a-InGaZnO4 (cooling rate 270 K/ps), Zn atom (bonded to 4 O; to 5 O without the defect; 3.89 Å from the defect) at an O vacancy (charge +2; the missing O was bonded to 1 In, 1 Ga and 1 Zn; nearest metals Zn at 1.7 Å, In at 2.1 Å, Ga at 2.9 Å, Zn at 3.2 Å and Zn at 3.5 Å) by DFT (r2SCAN) (remark: such values missed their lab check; a learned potential made the glass; includes a lasting rearrangement of the glass) => ⁶⁷Zn C_Q -20.3 MHz, quadrupolar asymmetry parameter ηQ 0.84